{"compound": "titanium orthosilicate", "space_group": "Cmmm", "method": "HSE03", "computed smallest direct gap [eV]": 2.431}
{"compound": "ZnTe", "space_group": "P63mc", "system": "+1.5% uniaxial strain along [11-20], other dimensions held", "method": "Stillinger-Weber (force field)", "energy relative to the unstrained cell [meV/atom]": 1.598, "uniaxial stress, positive in tension [GPa]": 1.225}
{"compound": "TiSnSe₂Te₂", "space_group": "P3m1", "method": "LDA", "remark": "doubtful: it relaxed to a cell whose proportions differ from the given one's by over 8%", "volume [Å³ per atom]": 24}
{"compound": "Ga₄As₃Sb", "space_group": "R3m", "system": "-2.4% biaxial strain in the (0001) plane, other dimensions held", "method": "PET-OMAD-S (machine-learned potential)", "energy relative to the unstrained cell [meV/atom]": 13.24, "mean in-plane stress, positive in tension [GPa]": -3.873}
{"compound": "Al₂GaIn₂P₅", "space_group": "Cm", "system": "+0.75% biaxial strain in the (100) plane", "method": "optB88-vdW", "hole mass (harmonic mean over directions) [m_e]": 0.267}
{"compound": "Cr₂OSe", "space_group": "P-4m2", "system": "spins ferromagnetic", "method": "LDA+U", "net magnetic moment [μB per atom]": 2.0}
{"compound": "Mo₄S₅Se₃", "space_group": "Pm", "system": "-0.8% biaxial strain in the (001) plane", "method": "PET-OMAD-S+D3(BJ) (machine-learned potential)", "volume [Å³ per atom]": 17}
{"compound": "Ge6SSe3Te2", "space_group": "C2/m", "system": "at 3 GPa", "method": "r2SCAN", "volume [Å³ per atom]": 22}
{"compound": "Hf₂GeO₆", "space_group": "P-3m1", "method": "TPSS", "remark": "doubtful: it includes the strain energy of another functional's geometry", "formation energy [eV per atom]": -2.7}
{"compound": "CuPt-ordered AlGaAs₂", "method": "PBEsol", "shear modulus (Hill average) [GPa]": 41.17, "Young's modulus (Hill average) [GPa]": 103.4}
{"compound": "Pd₂GeIn", "space_group": "C222", "method": "SevenNet-l3i5 (machine-learned potential)", "remark": "without LO-TO splitting", "highest zone-center phonon frequency [cm⁻¹]": 195}
{"compound": "Bi₂Sb₂Se₃Te₃", "space_group": "Cm", "method": "PET-MAD-S 1.6+D3(BJ) (machine-learned potential)", "lowest optical phonon at the zone centre (negative if imaginary) [cm⁻¹]": 38.21}
{"compound": "NbInN₂Br₂", "system": "two-dimensional structure", "method": "HSE06", "remark": "doubtful", "electron affinity [eV]": 4.4}
{"compound": "MoWS4", "space_group": "P-6m2", "system": "+1% biaxial strain in the (0001) plane", "method": "GFN1-xTB (tight binding)", "remark": "doubtful: it relaxed to a cell whose proportions differ from the given one's by over 8%", "energy relative to the unstrained cell [meV/atom]": 2.267, "mean in-plane stress, positive in tension [GPa]": 2.067}
{"compound": "β-K2CO3", "space_group": "C2/c", "system": "+1.5% uniaxial strain along [010], other dimensions held", "method": "HSE06@PBE", "computed smallest direct gap [eV]": 5.822}
{"compound": "Bi₃LaO₈", "space_group": "Cm", "system": "+4.5% biaxial strain in the (100) plane", "method": "PBEsol", "mean electron effective mass [electron masses]": 1.62}